DFT results

1. BaAlAsPO8 (space group P3m1), +1.8% shear strain between [1-100] and [0001]: HSE06 theoretical electronic band gap 0.00 eV